According to HSE06 on r2SCAN geometries, a Zn atom (bonded to 4 O; 2.40 Å from the defect) at interstitial H (charge +1; as a hydroxyl; nearest metals Zn at 2.4 Å, In at 2.6 Å, In at 2.7 Å, Ga at 2.9 Å and In at 3.4 Å) in low-density amorphous InGaZnO$_{4}$ (5.53 g/cm³) (remark: such values missed their lab check; a learned potential made the glass; includes a lasting rearrangement of the glass) has a quadrupole coupling C_Q of ⁶⁷Zn of 28.1 MHz.